RhAl (Pm-3m), dissolved Ag, rich limits set by the pure elements or spontaneous vacancies, ignoring other compounds by optB86b-vdW on r2SCAN geometries (remark: the same calculation in r2SCAN missed its lab check) -> equilibrium activation energy for diffusion by the Al vacancy mechanism, relative to its most stable site (Rh-rich limit) 2.55 eV, activation energy for Al-vacancy-mediated diffusion at equilibrium under Al-rich conditions, referenced to the most stable site 5.30 eV
TiAl3 (I4/mmm), dissolved V, rich limits set by the pure elements or spontaneous vacancies, ignoring other compounds by RPBE on r2SCAN geometries (remark: the same calculation in r2SCAN missed its lab check; this route is in doubt) -> equilibrium activation energy for diffusion by the Al vacancy mechanism, relative to its most stable site (Ti-rich limit) 2.73 eV, activation energy for Al-vacancy-mediated diffusion at equilibrium under Al-rich conditions, referenced to the most stable site 5.10 eV
Ni2Al3 (P-3m1), Sb dissolved, rich limits set by the pure elements or spontaneous vacancies, ignoring other compounds by r²SCAN (remark: this method missed its lab check; this route is in doubt) -> equilibrium activation energy for diffusion by the Al vacancy mechanism, relative to its most stable site (Ni-rich limit) 2.81 eV, activation energy for Al-vacancy-mediated diffusion at equilibrium under Al-rich conditions, referenced to the most stable site 3.87 eV
niobium trialuminide (I4/mmm), Zr dissolved, rich limits set by the pure elements or spontaneous vacancies, ignoring other compounds by optB86b-vdW on r2SCAN geometries (remark: the same calculation in r2SCAN missed its lab check) -> equilibrium activation energy for diffusion by the Al vacancy mechanism, relative to its most stable site (Nb-rich limit) 3.08 eV, activation energy for Al-vacancy-mediated diffusion at equilibrium under Al-rich conditions, referenced to the most stable site 5.88 eV